Simulation summary

GaZnAsS (space group R3m) by r2SCAN meta-GGA -> band centre from the valence band top (filled shells, As 4s) -10.76 eV, electrons per atom (filled shells, As 4p) 3.9, band centre from the valence band top (filled shells, As 4p) -2.68 eV, electrons per atom (filled shells, S 3p) 5.0, band centre from the valence band top (filled shells, S 3p) -3.70 eV
Cu2CsH3 (space group Cmcm) by r2SCAN meta-GGA -> electron density of states mass 1.5 m_e, effective density of conduction states at 300 K 4.7e+19 per cm³, distance to the next conduction band 0.00 eV, hole mass 1.0 m_e, hole density of states mass 3.2 m_e, effective density of valence states at 300 K 1.4e+20 per cm³
titanium nickel stannide (space group Pnma) by r2SCAN meta-GGA -> electrons per atom (filled shells, Sn 5p) 3.3, band centre from the Fermi level (filled shells, Sn 5p) -3.27 eV
MoTlCl5 (space group P-1) by HSE06 hybrid DFT -> sizes of the largest moments within atomic spheres (Mo) 1.37 μB
AgZn2AlS4 (space group I-42m) by r2SCAN meta-GGA -> mean Bader basin volume (Ag) 21.4 Å³, mean Bader basin volume (Zn) 13.2 Å³, mean Bader basin volume (Al) 5.2 Å³, mean Bader basin volume (S) 27.5 Å³
C13H13AgN4O4S (space group P-1) by r2SCAN+rVV10 shifted to the HSE06 gap -> refractive index at 589 nm (at 30° from a) 1.58, refractive index at 589 nm (at 33° from c) 2.00, refractive index at 589 nm (at 60° from b) 2.10
AgTl2LiSe2 (space group Ibam) by r2SCAN+rVV10 -> band centre from the valence band top (filled shells, Se 4p) -2.08 eV
Ti2GeC MAX phase by r2SCAN meta-GGA -> absorption of a small sphere in water (400 to 700 nm) 13 μm²/μm³, absorption of a small sphere in water (700 to 1350 nm) 6.1 μm²/μm³
Cu3Ca2O5 (space group Cmmm) by r2SCAN meta-GGA -> electron mass (along a) 1.1 m_e, electron mass (along b) 5.4 m_e, electron mass (along c) 11 m_e
SrTe2F11 (space group Ibam) by HSE06 hybrid DFT -> computed band gap 1.36 eV
BiCa2Ba2SbO (space group I4mm) by r2SCAN shifted to the HSE06 gap with spin–orbit coupling -> refractive index at long wavelengths 3.04, electronic permittivity 9.22, refractive index at 589 nm 3.40, birefringence at long wavelengths 0.389, birefringence at 589 nm 0.119, onset of direct absorption at 1 per μm 0.49 eV
Rh2Ca3P3 (space group Cmcm) by r2SCAN meta-GGA -> interband ε2 (0.5 eV) 21, interband ε2 (0.75 eV) 24, interband ε2 (1 eV) 24, interband ε2 (1.25 eV) 16, interband ε2 (1.5 eV) 14, interband ε2 (2 eV) 9.6
Sn2In3IrSc3 (space group P-62m) by r2SCAN meta-GGA -> mean Bader basin volume (Sc) 13.1 Å³, mean Bader basin volume (Ir) 26.3 Å³, mean Bader basin volume (In) 21.8 Å³, mean Bader basin volume (Sn) 33.9 Å³
Pt3Rh3Fe2 (space group Pmmm) by r2SCAN meta-GGA -> states at the Fermi level 0.57 per eV per atom
Al3PdMg3Si2 (space group P-62m) by r2SCAN meta-GGA -> reflectance (450 nm) 58 %, reflectance (550 nm) 55 %, reflectance (633 nm) 64 %, reflectance (650 nm) 64 %
NiLa6Ge2 (space group P-62m) by r2SCAN meta-GGA -> volume 28.2 Å³/atom
AuPd2Y8 (space group C2/m) by r2SCAN meta-GGA -> elastic constant (C11) 74.0 GPa, elastic constant (C12) 35.0 GPa, elastic constant (C13) 53.2 GPa, elastic constant (C22) 96.0 GPa, elastic constant (C23) 44.6 GPa, elastic constant (C33) 78.4 GPa
Ta3AsP6O24 (space group R3) by r2SCAN meta-GGA -> shear modulus 35.7 GPa, Young's modulus 87.9 GPa, Poisson ratio 0.23, density 4.08 g/cm³, hydrostatic bulk modulus 54.3 GPa, universal anisotropy index 0.79
Sc2Al3Ge (space group R-3m) by r2SCAN meta-GGA -> states at the Fermi level per eV per atom of its element (Sc 3d) 0.59, states at the Fermi level per eV per atom of its element (Al 3p) 0.055, states at the Fermi level per eV per atom of its element (Ge 4s) 0.027, states at the Fermi level per eV per atom of its element (Ge 4p) 0.097
Cu3Zn (space group Pmmn) by r2SCAN meta-GGA -> electrons per atom (filled shells, Cu 3d) 9.8, band centre from the Fermi level (filled shells, Cu 3d) -3.20 eV, electrons per atom (filled shells, Zn 3d) 10, band centre from the Fermi level (filled shells, Zn 3d) -7.67 eV
Pb3TlCs4F12 (space group Im-3m) by r2SCAN meta-GGA -> field gradient's asymmetry (Pb) 0.00
C2H10F10N2Np2 (space group C2/c) by r2SCAN+rVV10 -> elastic constant (C46) 4.8 GPa
ZnNi3Sr3 (space group Cmcm) by r2SCAN meta-GGA -> field gradient Vzz (Zn) -6.97 ×10²¹ V/m², field gradient's asymmetry (Zn) 0.70, quadrupole coupling size (Zn) 20.6 MHz, highest NQR line (Zn) 5.72 MHz
La8P3OTe4 (space group R-3m) by r2SCAN+rVV10 -> mean Bader basin volume (La) 23.6 Å³, mean Bader basin volume (P) 31.6 Å³, mean Bader basin volume (O) 18.1 Å³, mean Bader basin volume (Te) 40.8 Å³